Al-doped rutile TiO₂ with 2 Al replacing Ti and 1 O vacancy per 16 formula units (most stable configuration found, (100)-oriented film, +1% in-plane biaxial strain, P1 symmetry, axes of the ideal rutile cell, monodomain at 0 K and fixed strain) was studied in DFT-PBEsol (remark: the same calculation in r2SCAN+rVV10 missed its lab check; the rutile cell can't hold a distortion that may lower it; the cell is polar, so this may be a frozen ferroelectric's response; undoped rutile TiO2 comes out much too soft), where its lowest principal static dielectric constant equals 73.1, its median eigenvalue of the static permittivity tensor εs equals 115 and its maximum static dielectric eigenvalue ε_max equals 129.

Within ωB97M-V//ωB97X-D3(BJ), the electron-induced heterolytic cleavage GaCl₃(OH₂) → GaCl₂(OH₂)⁺ + Cl⁻ in the gas phase (remark: not checked against measurements) is found to have a thermodynamic threshold (T = 0 K) of 7.70 eV.

gaseous OsOCl4 (name: tetrachlorooxoosmium) was studied in ωB97M-V//ωB97X-D3(BJ), where its weight of Os-centered 5d orbitals in the vertical-ionization hole orbital equals 56 %, its weight of Cl-centered 3p orbitals in the vertical-ionization hole orbital equals 43 % and its root-mean-square orbital radius r_rms of the electron removed by vertical ionization equals 1.8 Å.

Within PBE0-D3(BJ)//ωB97X-D3(BJ), the gas-phase dissociative ionization e⁻ + SeO2(OH)2 → SeO(OH)2 + O⁺ + 2 e⁻ (remark: not checked against measurements) is found to have a thermodynamic threshold (T = 0 K) of 16.28 eV.

Within DFT-r2SCAN, the Oᵢ-Hf_In complex in InGaZnO₄ in P2/m (Ga and Zn ordered in rows, charge +1, C1 but nearly Cs symmetry, atom: the defect's O, with 1 O, 1 Ga and 1 Hf as neighbours) is found to have a highest single-atom vibrational wavenumber with all other atoms frozen of 715 cm⁻¹, a middle principal Einstein frequency of the atom with the rest of the lattice held fixed of 496 cm⁻¹ and a ν̃_E (softest axis, all other atoms fixed) of 216 cm⁻¹.

The reaction HfCl4 → HfCl3* + Cl* at a full inhibitor layer of 2,2,6,6-tetramethyl-3,5-heptanedione (enol) (bound by Hthd → C11H19O2* + ½ H2; 1.9 per nm²), less one molecule per cell, on Ru (0001), bare (supercell area 1.57 nm², p_gas = 10 Pa) was studied in transition-state theory on rev-vdW-DF2//r2SCAN+rVV10 (remark: not checked against measurements; the product can fall back, so it assumes a further step that takes 1 s; with estimated vibrations), where its log10(r_net / s⁻¹) per site at 150 °C, competing reactions neglected equals -0.2, its log10(r_net / s⁻¹) per site at 250 °C, competing reactions neglected equals -0.1 and its log10(r_net / s⁻¹) per site at 350 °C, competing reactions neglected equals 0.0.

Within PBEsol ΔSCF on r2SCAN+rVV10 geometries, an F atom (in F2S; bonded to S; one of 2 alike) of reacted SF4 (split into F2OS (with O from the slab, with no bond to the surface), HF (with H from the slab, with no bond to the surface) and F (on Al)) on OH-terminated amorphous Al₂O₃ (7.2 OH nm⁻²) (adsorbed at an areal density of 0.90/nm²) (remark: its lab check passed, but had no case like this; one small patch, and a learned potential made the glass; the surface is metastable, as it has a lower form; other products may be lower) is found to have a F 1s core-electron binding energy (CEBE) from the adsorbate-free substrate's vacuum level on a scale anchored to one measured line of 691.97 eV.

Within PBEsol + harmonic transition-state theory on rescaled r2SCAN geometries and vibrations, N migration by the interstitial mechanism in NiAl in Pm-3m (under 1 bar each of NH3 and H2, as if the solution stayed dilute and no compound formed) (remark: not checked against measurements) is found to have a log₁₀ of the permeability Φ (atoms m⁻¹ s⁻¹) at 100 °C of -12.1, a log₁₀ of the permeability Φ (atoms m⁻¹ s⁻¹) at 400 °C of 3.9 and a log₁₀ of the permeability Φ (atoms m⁻¹ s⁻¹) at 800 °C of 11.5.